Calculated properties

## SrVO3 (#140)
r2SCAN+U results
mass density: 5.39 g/cm3
formation energy with respect to competing phases: -3 meV per atom

## GaHf4Se8 (#216)
DFT (PBE) results
mass density: 7.10 g/cm3
formation energy with respect to competing phases: 91 meV per atom
cohesive energy (E_coh): 4.93 eV per atom
D(EF): 0.49 per eV per atom

## K2Mn7S8 (#5)
DFT (r2SCAN) results
calculated minimum direct band gap: 2.11 eV

## Gd4CN2Se (#166)
DFT (r2SCAN) results
average volume per atom: 18.1 Å³ per atom

## α-Fe2O3 (#167), double counting: following, kelvin: 600
PBEsol+DMFT at 600 K with no U on the anions results
magnetic-ion share of the DMFT DOS at the gap edge where that share is smaller (0 if gapless or if a wide band sets the gap): 42 %

## ordered In0.5Ga0.5Te (#187)
DFT (r2SCAN) results
calculated energy band gap: 0.88 eV

## LaPt6B4 (#191)
DFT (LDA) results
E_form: -0.41 eV per atom

## La4Cu3RhO12 (#2)
DFT (r2SCAN) results
magnetic moment: 0.10 μB/atom

## rutile NiF2
spin-polarised G₀W₀@HSE06 results
HSE06+G0W0 offset of the lowest empty d level above the conduction band minimum: 0.68 eV

## Li5V3O8 (#166)
DFT (r2SCAN) results
mass density: 3.88 g/cm3
formation energy with respect to competing phases: 48 meV per atom
cohesive energy (E_coh): 5.31 eV per atom

## Rb2NaGdCl6 (Fm-3m)
r2SCAN+rVV10 results
remark: the magnetic order is undecided
magnetic moment: 0.70 μB/atom

## LiBC (F-43m)
hybrid DFT (HSE06) results
calculated minimum direct band gap: 4.95 eV